Calculated properties

crystal, symmetry, theory, result
Ac2Cs3NdSe6, "C2/m, monoclinic", r2SCAN+rVV10, distance between the nearest neodymium and selenium atoms 3.00 Å; distance between the nearest actinium and selenium atoms 3.12 Å; distance between the nearest cesium and selenium atoms 3.61 Å
CuC5NH5Cl3, P-1, r2SCAN+rVV10, distance between the nearest nitrogen and hydrogen atoms 1.03 Å; distance between the nearest hydrogen and carbon atoms 1.08 Å; shortest C–C bond length 1.38 Å; distance between the nearest copper and chlorine atoms 2.24 Å
AsRh2Sn, "Pmn21, orthorhombic", r2SCAN meta-GGA, distance between the nearest rhodium and arsenic atoms 2.47 Å; distance between the nearest rhodium and tin atoms 2.60 Å
Cs2Pu2F7, Cmmm, r2SCAN meta-GGA, distance between the nearest plutonium and fluorine atoms 2.42 Å; distance between the nearest cesium and fluorine atoms 2.87 Å
AgAu3Ca2Zn4, "P-4m2, tetragonal", r2SCAN meta-GGA, distance between the nearest gold and zinc atoms 2.53 Å; distance between the nearest silver and zinc atoms 2.61 Å; distance between the nearest calcium and gold atoms 3.19 Å
La2Ni2Sn, "Cmmm, orthorhombic", r2SCAN meta-GGA, shortest Ni–Ni bond length 2.55 Å; distance between the nearest nickel and tin atoms 2.82 Å; distance between the nearest lanthanum and nickel atoms 2.97 Å
W5Mo3, P4/mmm, r2SCAN meta-GGA, distance between the nearest tungsten and molybdenum atoms 2.74 Å
YB3O6, Pca21, r2SCAN meta-GGA, distance between the nearest boron and oxygen atoms 1.42 Å; distance between the nearest yttrium and oxygen atoms 2.29 Å